bixbyite In2O3 in Ia-3, cubic, complex of a F atom occupying an O lattice site and a Mg atom occupying an In lattice site, charge +1, spin 1/2, on the In site with 6 O at a mean 2.18 Å, about C1 symmetry, nucleus: In with 5 O at 2.08 to 2.19 Å, 2.57 Å from the atom with the most spin | HSE06 hybrid DFT (remark: the isotropic part lacks core polarization) | isotropic hyperfine coupling constant a_iso for ¹¹⁵In -225 MHz | axial hyperfine parameter b for indium-115 (with A∥ = a + 2b) 1.21 MHz
InGaZnO4 (indium gallium zinc oxide) in P2/m, monoclinic, Li atom occupying a Zn lattice site, Ga and Zn ordered in rows, charge 0, spin 1/2, about C1 symmetry, nucleus: In with 6 O at 2.14 to 2.26 Å, 3.11 Å from the atom with the most spin | HSE06 hybrid DFT (remark: the isotropic part lacks core polarization) | isotropic hyperfine coupling constant a_iso for ¹¹⁵In -15.5 MHz | axial hyperfine parameter b for indium-115 (with A∥ = a + 2b) -0.53 MHz